Y4PdPt5 [#12] | DFT (r2SCAN) | reflectance at a wavelength of 450 nm: 50 % | reflectance at a wavelength of 550 nm: 51 % | reflectance at a wavelength of 633 nm: 49 % | reflectance at a wavelength of 650 nm: 49 %
Ba4Rh3O10 [#14] | DFT (r2SCAN) | magnetization M: 0.2 μB per atom